Compound; Symmetry; Case; Method; Remark; Result
trigonal In₂Bi₂Se₅; No. 164; Ga on the In site, 1-in-14 replacement; DFT (LDA); -; calculated gap between filled and empty levels 0.000 eV
tetragonal Ni₂InO₄; No. 141; H on the O site, 1-in-16 replacement; DFT (r2SCAN); -; "density of states within about 0.4 eV of the Fermi level 0.302 states/eV per atom; spin polarisation near the Fermi level 97.81 %; net spin moment of the cell 13 μB; largest spin moment on one atom 1.468 μB"
Ti3Ru2; P4/mmm; (110) surface, 6.5 Å film; DFT (r2SCAN); -; surface energy 2.53 J/m2
Ti3Hf2C2N3; R-3m; W substituting for Hf, 1 in 8; SCAN+rVV10; -; density of states within about 0.4 eV of the Fermi level 0.324 states/eV per atom
orthorhombic SiC(010) slab; No. 38; 15.7 Å slab; DFT (r2SCAN); -; "mean distance to the nearest neighbour 1.784 Å; distance between the film's outermost nuclei 15.03 Å; shortest distance between two atoms 1.528 Å"
cubic Co₂SiGe₃; No. 224; -; DFT (PBEsol); -; formation energy -0.27 eV/atom
orthorhombic Rh₃Cu₅; No. 65; -; SevenNet-l3i5 (machine-learned potential); -; elastic Debye temperature 290.8 K
monoclinic HfTi₅N₅; No. 12; -; DFT (PBEsol); -; bulk modulus 251 GPa
tetragonal K₂MnCl₄Br₂; No. 139; Re on the Mn site, 1-in-4 replacement; GW (G₀W₀@r2SCAN); -; calculated gap between filled and empty levels 2.216 eV
tetragonal YPd₅Al₂(100) slab; No. 139; 10.2 Å slab; DFT (PBEsol); -; density of states within about 0.2 eV of the Fermi level 0.411 states/eV per atom
orthorhombic MgZn₂Se₂Te(100) slab; No. 44; 6.2 Å slab; r2SCAN+SOC; doubtful: it includes the strain energy of another functional's geometry; surface energy 0.39 J/m2
trigonal AuCu₅Sn₄Bi₂; No. 156; Ag on the Bi site (next to 6 Cu), 1-in-6 replacement; DFT (r2SCAN); -; density of states within about 0.4 eV of the Fermi level 0.341 states/eV per atom